Computed values

low-density a-InGaZnO4 model with ρ = 4.75 g·cm⁻³, O atom (neighbours Ga at 1.88 Å (which has 4 O), In at 2.14 Å (5 O), In at 2.19 Å (5 O)), undefected host, quenched structure no. 4, broadening width 1 eV, energies corrected to reproduce the experimental peak in ZnO by r²SCAN with a full core hole (remark: such values missed their lab check; a learned potential made the glass) -> O K-edge absorption threshold (taken at a cross-section of 0.25 Mb) 531.62 eV, absorption-weighted mean photon energy ⟨E⟩ at the O K edge from 528 to 548 eV 538.36 eV, O K-edge XAS peak position (1st of 5 peaks) 534.1 eV, E_peak (O K-edge XAS, 2nd of 5 peaks) 536.5 eV, oxygen K-edge NEXAFS peak position (3rd peak out of 5) 538.7 eV, 4th peak energy in O K-XANES (of 5 peaks) 540.9 eV